Computed values

The reaction C4H12NSi* + H2O → C4H13NOSi + H* at a full inhibitor layer of bis(dimethylamino)dimethylsilane (bound by SiMe2(NMe2)2 + H* → SiC4H12N* + C2H7N; 0.7 per nm²) on methylated a-SiO2 representing SiOCH, with surface densities of 2.8 nm⁻² for Si-CH3 and 1.4 nm⁻² for OH (1.45 nm² supercell, gas pressure 10 Pa) was studied in transition-state theory on rev-vdW-DF2//r²SCAN+rVV10 (remark: r2SCAN+rVV10 missed its lab check on layers' densities and losses; one patch of a glass that a learned potential made; the slab may have a lower form), where its Arrhenius activation energy E_a with the adsorbed state as initial state, T = 250 °C equals 1.47 eV, its log10[k(250 °C)/s⁻¹] for the adsorbed precursor state reacting equals -4.4, its log10 k_r (reverse reaction, k_r in s⁻¹) at 250 °C equals -2.5, its E_a for desorption of the gaseous product (Arrhenius, 250 °C) equals 0.70 eV, its log10 k_des (k_des in s⁻¹) for the gaseous product at 250 °C equals 11.5 and its log10 of the reactive sticking probability at 250 °C equals -17.3.
The reaction Ru(chd)(CO)3 → C9H7O3Ru* + H* (by C-H scission, on the surface's metal atoms; Ru(chd)(CO)3 = tricarbonyl(1,3-cyclohexadiene)ruthenium) at a full inhibitor layer of butanethiol (bound by BuSH → C4H9S* + ½ H2; 5.6 per nm²) on bare TiN(100) (1.78 nm² cell, gas at 10 Pa) was studied in transition-state theory on r²SCAN+rVV10 (remark: not checked against measurements; from a constrained structure, not a true saddle; its electronic state is in doubt; the inhibitors move aside, over an unknown barrier; the reference layer relaxed to a lower form; with estimated vibrations), where its Arrhenius activation energy E_a with the adsorbed state as initial state, T = 250 °C equals 5.33 eV, its base-10 logarithm of the Arrhenius A factor for reaction from the adsorbed precursor state in s⁻¹ at 250 °C equals 12.3 and its log10[k(250 °C)/s⁻¹] for the adsorbed precursor state reacting equals -39.0.
The reaction [C4H9S]* + MoO2Cl2 → Cl* + [C4H9S]MoO2Cl at a full inhibitor layer of butanethiol (bound by BuSH + OH* → C4H9S* + H2O; 5.2 per nm²) on amorphous InGaZnO4 with 6.9×10¹⁴ OH/cm² (1.16 nm² supercell, gas pressure 10 Pa) was studied in transition-state theory on optB88-vdW//r²SCAN+rVV10 (remark: not checked against measurements; from a constrained structure, not a true saddle; one patch of a glass that a learned potential made; the slab has a lower form; the top may be a constrained point on the way into the layer; with estimated vibrations), where its Arrhenius activation energy E_a with the adsorbed state as initial state, T = 400 °C equals 0.47 eV, its log10[k(400 °C)/s⁻¹] for the adsorbed precursor state reacting equals 8.7, its log10 k_r (reverse reaction, k_r in s⁻¹) at 400 °C equals 8.2 and its log10 of the reactive sticking probability at 400 °C equals -4.8.
The reaction NH2* + aniline → NHPh* + NH3 on amorphous Si3N4 with 4.3 NH2 and 4.3 NH per 100 Å² of surface (1.16 nm² supercell, gas pressure 10 Pa) was studied in transition-state theory on ωB97M-V//r²SCAN+rVV10 (remark: r2SCAN+rVV10 missed its lab check on sticking probabilities; its edge-sharing tetrahedra may be unusually reactive; one patch of a glass that a learned potential made; the adsorbed and transition states count from slightly different forms of the surface; the slab has a lower form; with estimated vibrations), where its Arrhenius activation energy E_a with the adsorbed state as initial state, T = 250 °C equals 1.90 eV and its log10[k(250 °C)/s⁻¹] for the adsorbed precursor state reacting equals -6.7.
Within transition-state theory on r²SCAN+rVV10, the reaction Ru(EtCp)2 → C14H17Ru* + H* (by C-H scission; Ru(EtCp)2 = bis(ethylcyclopentadienyl)ruthenium) at a full inhibitor layer of butanal (bound by butanal → C4H7O* + ½ H2; 6.1 per nm²), less one molecule per cell, on bare Co(0001) (1.47 nm² cell, gas at 10 Pa) (remark: not checked against measurements; the reference layer relaxed to a lower form; with estimated vibrations) is found to have an Arrhenius activation energy E_a with the adsorbed state as initial state, T = 250 °C of 1.22 eV, a base-10 logarithm of the Arrhenius A factor for reaction from the adsorbed precursor state in s⁻¹ at 250 °C of 13.1, a log10[k(250 °C)/s⁻¹] for the adsorbed precursor state reacting of 1.3, a log10 k_r (reverse reaction, k_r in s⁻¹) at 250 °C of 9.2 and a log10 of the reactive sticking probability at 250 °C of -13.8.
The reaction Hf(OiPr)4 → Hf(OiPr)3* + OiPr* (Hf(OiPr)4 = tetraisopropoxohafnium) at a full inhibitor layer of acetylacetone (enol) (bound by Hacac → C5H7O2* + ½ H2; 2.7 per nm²), less one molecule per cell, on clean (110) facet of W (1.48 nm² supercell, gas pressure 10 Pa) was studied in transition-state theory on r²SCAN+rVV10 (remark: not checked against measurements; a higher saddle may lie on the way; from a constrained structure, not a true saddle; with estimated vibrations), where its Arrhenius activation energy E_a with the adsorbed state as initial state, T = 250 °C equals 0.21 eV, its base-10 logarithm of the Arrhenius A factor for reaction from the adsorbed precursor state in s⁻¹ at 250 °C equals 13.1, its log10[k(250 °C)/s⁻¹] for the adsorbed precursor state reacting equals 11.1, its log10 k_r (reverse reaction, k_r in s⁻¹) at 250 °C equals 10.2 and its log10(r_fwd / s⁻¹) per site at 250 °C, reverse reaction neglected equals 4.1.
Within transition-state theory on r²SCAN+rVV10, the reaction Si(nPr)Cl3 → Si(nPr)Cl2* + Cl* (Si(nPr)Cl3 = trichloro(propyl)silane) on clean (111) facet of Cu (0.88 nm² supercell, gas pressure 10 Pa) (remark: this method missed its lab check on sticking probabilities) is found to have an Arrhenius activation energy E_a with the adsorbed state as initial state, T = 250 °C of 0.85 eV, a base-10 logarithm of the Arrhenius A factor for reaction from the adsorbed precursor state in s⁻¹ at 250 °C of 12.4, a log10[k(250 °C)/s⁻¹] for the adsorbed precursor state reacting of 4.2, a log10 k_r (reverse reaction, k_r in s⁻¹) at 250 °C of -3.9 and a log10(r_fwd / s⁻¹) per site at 250 °C, reverse reaction neglected of -2.2.
Within transition-state theory on ωB97M-V//r²SCAN+rVV10, the reaction Ru(tmm)(CO)3 → Ru(tmm)(CO)2* + CO (Ru(tmm)(CO)3 = tricarbonyl(trimethylenemethane)ruthenium) on amorphous Al2O3 with 7.2 F per nm² (1.11 nm² cell, gas at 10 Pa) (remark: r2SCAN+rVV10 missed its lab check on sticking probabilities; one patch of a glass that a learned potential made; the slab has a lower form) is found to have an Arrhenius activation energy E_a with the adsorbed state as initial state, T = 250 °C of 1.53 eV, a log10[k(250 °C)/s⁻¹] for the adsorbed precursor state reacting of -1.8, a log10 k_r (reverse reaction, k_r in s⁻¹) at 250 °C of 9.6 and a log10 of the reactive sticking probability at 250 °C of -10.5.
The reaction O-H* + MoO2Cl2 → O-MoO2Cl* + HCl at a full inhibitor layer of trimethoxy(propyl)silane (bound by Si(nPr)(OMe)3 + H* → SiC5H13O2* + CH4O; 2.0 per nm²) on amorphous TiO2 with 4.1×10¹⁴ OH/cm² (1.46 nm² supercell, gas pressure 10 Pa) was studied in transition-state theory on ωB97M-V//r²SCAN+rVV10 (remark: not checked against measurements; from a constrained structure, not a true saddle; one patch of a glass that a learned potential made; the products lie above the transition state; with estimated vibrations), where its Arrhenius activation energy E_a with the adsorbed state as initial state, T = 400 °C equals 0.81 eV, its log10[k(400 °C)/s⁻¹] for the adsorbed precursor state reacting equals 7.1 and its log10 of the reactive sticking probability at 400 °C equals -0.7.
The reaction [C4H4N]* + HfCp(NMe2)3 → NMe2* + [C4H4N]Hf(C5H5)(NMe2)2 (HfCp(NMe2)3 = (cyclopentadienyl)tris(dimethylamido)hafnium) at a full inhibitor layer of pyrrole (bound by pyrrole + OH* → C4H4N* + H2O; 3.3 per nm²), less one molecule per cell, on amorphous HfO2 with 6.7×10¹⁴ OH/cm² (1.19 nm² supercell, gas pressure 10 Pa) was studied in transition-state theory on r²SCAN+rVV10 (remark: not checked against measurements; from a constrained structure, not a true saddle; one patch of a glass that a learned potential made; with estimated vibrations), where its Arrhenius activation energy E_a with the adsorbed state as initial state, T = 250 °C equals 1.18 eV, its base-10 logarithm of the Arrhenius A factor for reaction from the adsorbed precursor state in s⁻¹ at 250 °C equals 10.4, its log10[k(250 °C)/s⁻¹] for the adsorbed precursor state reacting equals -1.0, its log10 k_r (reverse reaction, k_r in s⁻¹) at 250 °C equals 2.5 and its log10 of the reactive sticking probability at 250 °C equals -7.9.
The reaction [C2H5O]* + HfCl4 → Cl* + [C2H5O]HfCl3 at a full inhibitor layer of ethanol (bound by EtOH → C2H5O* + H*; 5.1 per nm²) on bare C54-TiSi2(001) (1.57 nm² cell, gas at 10 Pa) was studied in transition-state theory on rev-vdW-DF2//r²SCAN+rVV10 (remark: not checked against measurements; the slab has a lower form; with estimated vibrations), where its Arrhenius activation energy E_a with the adsorbed state as initial state, T = 250 °C equals 0.84 eV, its log10[k(250 °C)/s⁻¹] for the adsorbed precursor state reacting equals 3.9, its log10 k_r (reverse reaction, k_r in s⁻¹) at 250 °C equals 12.5 and its log10 of the reactive sticking probability at 250 °C equals -10.7.
The reaction Hf(MeCp)2Me(OMe) → C14H19HfO* + H* (by C-H scission; Hf(MeCp)2Me(OMe) = methoxo(methyl)bis(methylcyclopentadienyl)hafnium) at a full inhibitor layer of bis(dimethylamino)dimethylsilane (bound by SiMe2(NMe2)2 → SiC6H17N2* + ½ H2; 1.9 per nm²) on clean (0001) facet of Ru (1.57 nm² supercell, gas pressure 10 Pa) was studied in transition-state theory on rev-vdW-DF2//r²SCAN+rVV10 (remark: not checked against measurements; the inhibitors move aside, over an unknown barrier; with estimated vibrations), where its Arrhenius activation energy E_a with the adsorbed state as initial state, T = 250 °C equals 1.55 eV, its log10[k(250 °C)/s⁻¹] for the adsorbed precursor state reacting equals -4.5, its log10 k_r (reverse reaction, k_r in s⁻¹) at 250 °C equals 6.7 and its log10 of the reactive sticking probability at 250 °C equals -17.6.
Within transition-state theory on rev-vdW-DF2//r²SCAN+rVV10, the reaction Mo(PhEt)2 → C16H19Mo* + H* (by C-H scission; Mo(PhEt)2 = bis(ethylbenzene)molybdenum) at a full inhibitor layer of trimethoxy(propyl)silane (bound by Si(nPr)(OMe)3 → SiC5H13O2* + CH2O* + ½ H2; 2.0 per nm²) on clean (110) facet of Mo (1.54 nm² supercell, gas pressure 10 Pa) (remark: not checked against measurements; an unconfirmed saddle; with estimated vibrations) is found to have an Arrhenius activation energy E_a with the adsorbed state as initial state, T = 250 °C of 1.09 eV, a log10[k(250 °C)/s⁻¹] for the adsorbed precursor state reacting of 2.0, a log10 k_r (reverse reaction, k_r in s⁻¹) at 250 °C of 2.1 and a log10 of the reactive sticking probability at 250 °C of -10.4.
Within transition-state theory on rev-vdW-DF2//r²SCAN+rVV10, the reaction Cl* + BuSH → SBu* + HCl (BuSH = butanethiol) on dimerized Si(100)-(2×1) surface saturated with one Cl atom per dimer atom (1.18 nm² supercell, gas pressure 10 Pa) (remark: this method missed its lab check on sticking probabilities; the saddle covers only part of the step) is found to have an Arrhenius activation energy E_a with the adsorbed state as initial state, T = 250 °C of 0.63 eV, a log10[k(250 °C)/s⁻¹] for the adsorbed precursor state reacting of 4.8, a log10 k_r (reverse reaction, k_r in s⁻¹) at 250 °C of 10.2 and a log10 of the reactive sticking probability at 250 °C of -9.6.
The reaction butanal → butanal* (bound by its C and its O) on Cu2O(100) with 5.6 bridging OH per nm² (a model of copper's native oxide) (1.43 nm² cell, gas at 10 Pa) was studied in transition-state theory on rev-vdW-DF2//r²SCAN+rVV10 (remark: this method missed its lab check on sticking probabilities), where its Arrhenius activation energy E_a with the adsorbed state as initial state, T = 250 °C equals 0.84 eV, its log10[k(250 °C)/s⁻¹] for the adsorbed precursor state reacting equals 3.7, its log10 k_r (reverse reaction, k_r in s⁻¹) at 250 °C equals 5.0 and its log10(r_fwd / s⁻¹) per site at 250 °C, reverse reaction neglected equals -3.7.
Within transition-state theory on optB88-vdW//r²SCAN+rVV10, the reaction O-H* + Ru(tmm)(CO)3 → O-Ru(CO)3(tmm·H)* (Ru(tmm)(CO)3 = tricarbonyl(trimethylenemethane)ruthenium) at a full inhibitor layer of 3-hexyne (bound by hexyne + H* → C6H11*; 3.0 per nm²) on hydroxylated monoclinic ZrO2(-111) facet bearing 4.5 bridging OH groups per square nanometer (1.33 nm² supercell, gas pressure 10 Pa) (remark: not checked against measurements; a higher saddle may lie on the way; with estimated vibrations) is found to have an Arrhenius activation energy E_a with the adsorbed state as initial state, T = 250 °C of 3.47 eV, a log10[k(250 °C)/s⁻¹] for the adsorbed precursor state reacting of -20.2, a log10 k_r (reverse reaction, k_r in s⁻¹) at 250 °C of 6.1 and a log10(r_fwd / s⁻¹) per site at 250 °C, reverse reaction neglected of -28.7.